Ce-substituted Pca2₁ Hf0.5Zr0.5O2, 6.25% of cation sites, Hf15Zr15Ce2O64 SQS supercell, one configuration, matched to the polar phase's (001) plane at +3% biaxial strain, own lowest-energy orientation by LDA (remark: not checked against measurements) => shortest edge length of the pseudo-cubic unit cell 4.919 Å, intermediate edge length of the pseudocubic cell 5.175 Å, length of the longest pseudocubic cell edge 5.371 Å
Ge-doped monoclinic Hf0.75Zr0.25O2 (P21/c) with 3.12% of cation sites substituted, 0 GPa, Hf23Zr8GeO64 quasirandom supercell, single configuration by HSE06 (remark: not checked against measurements) => shortest edge length of the pseudo-cubic unit cell 5.124 Å, intermediate edge length of the pseudocubic cell 5.156 Å, length of the longest pseudocubic cell edge 5.321 Å
monoclinic-phase ZrO2 (P21/c) with 1.56% of anion sites occupied by N and 1.56% by Cl, Zr32O62NCl cell at its equilibrium lattice parameters by HSE06 (remark: not checked against measurements) => shortest edge length of the pseudo-cubic unit cell 5.163 Å, intermediate edge length of the pseudocubic cell 5.229 Å, length of the longest pseudocubic cell edge 5.311 Å
Ce-substituted Pca2₁ ZrO2, 12.5% of cation sites, Zr28Ce4O64 SQS supercell, one configuration, matched to the polar phase's (111) plane at -2% biaxial strain, own lowest-energy orientation by r²SCAN+rVV10 (remark: not checked against measurements) => shortest edge length of the pseudo-cubic unit cell 5.091 Å, intermediate edge length of the pseudocubic cell 5.115 Å, length of the longest pseudocubic cell edge 5.255 Å
antipolar Pbca phase of HfO2 with Al and Ta substituted on 6.25% and 6.25% of the cation sites, respectively, Hf28Al2Ta2O64 SQS supercell, one configuration, matched to the polar phase's (001) plane at +2% biaxial strain, own lowest-energy orientation by r²SCAN (remark: not checked against measurements) => shortest edge length of the pseudo-cubic unit cell 4.898 Å, intermediate edge length of the pseudocubic cell 5.091 Å, length of the longest pseudocubic cell edge 5.362 Å
tetragonal (P42/nmc) ZrO2 with Ca on 3.12% of the cation sites and W on 3.12% of the cation sites, stress-free, one quasi-random Zr30CaWO64 cell by r²SCAN+rVV10 (remark: not checked against measurements) => shortest edge length of the pseudo-cubic unit cell 5.087 Å, intermediate edge length of the pseudocubic cell 5.097 Å, length of the longest pseudocubic cell edge 5.205 Å
Eu-doped antipolar orthorhombic Pbca HfO2 with 12.5% Eu on the cation sites and 3.12% charge-compensating O vacancies on the O sites, 0 GPa, Hf28Eu4O62 quasirandom supercell, single configuration by GGA-PBEsol (remark: not checked against measurements) => shortest edge length of the pseudo-cubic unit cell 5.052 Å, intermediate edge length of the pseudocubic cell 5.118 Å, length of the longest pseudocubic cell edge 5.253 Å
Mg/W co-doped tetragonal Hf0.5Zr0.5O2 (P42/nmc) with 6.25% Mg and 6.25% W on the cation sites, 0 GPa, Hf14Zr14Mg2W2O64 quasirandom supercell, single configuration by LDA (remark: not checked against measurements; the tetragonal cell is distorted, and is tetragonal only on average) => shortest edge length of the pseudo-cubic unit cell 5.011 Å, intermediate edge length of the pseudocubic cell 5.019 Å, length of the longest pseudocubic cell edge 5.146 Å
monoclinic-phase ZrO2 (P21/c) with 1.56% of anion sites occupied by N and 1.56% by H, Zr32O62NH cell at its equilibrium lattice parameters by r²SCAN (remark: not checked against measurements) => shortest edge length of the pseudo-cubic unit cell 5.159 Å, intermediate edge length of the pseudocubic cell 5.217 Å, length of the longest pseudocubic cell edge 5.336 Å
antipolar orthorhombic Hf0.5Zr0.5O2 (Pbca) with 3.12% of the cations replaced by Sc and 1.56% of the anions by F, 0 GPa, Zr16Hf15ScO63F quasirandom supercell, single configuration by GGA-PBEsol (remark: not checked against measurements) => shortest edge length of the pseudo-cubic unit cell 5.007 Å, intermediate edge length of the pseudocubic cell 5.062 Å, length of the longest pseudocubic cell edge 5.232 Å
antipolar orthorhombic Hf0.5Zr0.5O2 (Pbca) with 3.12% C substitution on the anion sublattice and 3.12% compensating vacancies on the O sublattice, 0 GPa, Hf16Zr16C2O60 quasirandom supercell, single configuration by LDA (remark: not checked against measurements) => shortest edge length of the pseudo-cubic unit cell 5.000 Å, intermediate edge length of the pseudocubic cell 5.041 Å, length of the longest pseudocubic cell edge 5.169 Å
La-doped polar orthorhombic ZrO2 (Pca2₁) with La on 6.25% of cation sites and charge-compensating vacancies on 1.56% of O sites, Zr30La2O63 SQS supercell, one configuration, matched to the polar phase's (111) plane at +1% biaxial strain, own lowest-energy orientation by r²SCAN+rVV10 (remark: not checked against measurements) => shortest edge length of the pseudo-cubic unit cell 5.107 Å, intermediate edge length of the pseudocubic cell 5.147 Å, length of the longest pseudocubic cell edge 5.320 Å